- GaAlAs2 (P-4m2), -3% biaxial strain in the (001) plane: PET-OMAD-S (machine-learned potential) energy relative to the unstrained cell 13.28 meV/atom, mean in-plane stress, positive in tension -3.221 GPa
- molybdenum ditelluride, two-dimensional structure, +3% in-plane biaxial strain: r2SCAN energy relative to the unstrained cell 23.55 meV/atom, mean in-plane stress, positive in tension 3.178 N/m